Computed values

With ωB97X-D3(BJ), we obtain for the gas-phase protolysis TiCpCl3 + CH3OH → Ti(CH3O)CpCl2 + HCl a Ti-O distance (new bond in the first product) of 1.75 Å, a Ti-O Mayer bond order (new bond in the first product) of 1.12, a Hirshfeld charge on the Ti in the first product of 0.41 e, a H-Cl distance (new bond in the second product) of 1.28 Å and a H-Cl Mayer bond order (new bond in the second product) of 0.99. With optB88-vdW//r²SCAN+rVV10, we obtain for the reaction [CH3S]* + Hf(NMe2)4 → NMe2* + [CH3S]Hf(NMe2)3 (Hf(NMe2)4 = tetrakis(dimethylamido)hafnium) at a full inhibitor layer of methanethiol (bound by MeSH → CH3S* + ½ H2; 6.3 per nm²), less one molecule per cell, on clean Ru(0001) (1.57 nm² cell) (remark: not checked against measurements) a reaction energy (from the separated reactants to the separated products) of 1.51 eV. Calculations on h-BN-like AlN with 41.7% Sc substitution on the cation sublattice, layers constrained to be planar (clamped to the wurtzite phase's (0001) plane at +1% biaxial strain, one quasi-random Al28Sc20N48 cell) with DFT-r2SCAN (remark: not checked against measurements) yield an energy relative to the wurtzite film of 130.3 meV per formula unit. With PBEsol ΔSCF on r²SCAN+rVV10 geometries, we obtain for a surface Hf atom (bonded to 6 O, and to O of the adsorbate; 1.8 Å below the adsorbate-free surface's top heavy atom; one of 2 alike) beside reacted MeSO3H (split into CH3O3S (on Hf) and H (on O)) on hydroxylated monoclinic HfO₂ (1̄11) facet with 2.3 terminal OH and 2.3 μ-OH groups per nm² (coverage 0.76 per nm²) (remark: its lab check passed, but had no case like this; its calibration, in a metal, may not carry over; other products may be lower; less sure for a transition metal in a compound) a core-level Hf 4f7/2 binding energy (from the vacuum level of the adsorbate-free surface, calibrated to one measured line) of 21.10 eV. With LAK + defect scattering theory, we obtain for off-center O on the Al site in Al₃Ti in I4/mmm, no. 139 (the 2b Al site, D022 structure) (remark: not checked against measurements) a residual resistivity in the dilute limit (averaged over directions) of 30.8 μΩ cm per at.%. With r²SCAN on r²SCAN+rVV10 geometries, we obtain for the reaction Si-C + H2 → Si-H + H-C of one molecule with one Si-C bond in amorphous SiC:H dielectric whose H atomic fraction is 42% (represented by Si₄₀C₄₄H₆₀) (at one 1.89 Å bond picked as typical, with the attacked Si bonded to 4 C, and the leaving C to 2 H and 2 Si at angles of 105°, 107° and 115° to the bond) (remark: the same calculation in r2SCAN+rVV10 missed its lab check on reaction energies; the glass is a bond-switching model) a reaction energy (from the free gas and the empty glass, negative if favourable) of 0.65 eV. With HSE06 (partly with r²SCAN force constants) + T-matrix and Boltzmann transport, we obtain for In on Ge's site in zinc-blende GeSi in F-43m (ordered model, charge -1, no free-carrier scattering, 1e20 defects/cm³) (remark: the same calculation in r2SCAN missed its lab check on dopants that give free carriers; the real, disordered material conducts heat much less well) a mean phonon-defect scattering rate from the force-constant change alone (0.5 THz) of 0.0038 ns⁻¹, a mean phonon-defect scattering rate from the force-constant change alone (1 THz) of 0.059 ns⁻¹, a mean phonon-defect scattering rate from the force-constant change alone (1.5 THz) of 0.34 ns⁻¹, a mean phonon-defect scattering rate from the force-constant change alone (2 THz) of 1.9 ns⁻¹, a mean phonon-defect scattering rate from the force-constant change alone (3 THz) of 55 ns⁻¹ and a mean phonon-defect scattering rate from the force-constant change alone (4 THz) of 31 ns⁻¹. With PBE0-D3(BJ), we obtain for the gas-phase reaction Si(NMe2)3(NEtMe) → SiH(NMe2)3 + MeN=CHMe (remark: not checked against measurements) a reaction enthalpy at 298 K of 151.5 kJ/mol and a reaction entropy at 298 K and 1 bar of 191 J/(mol K).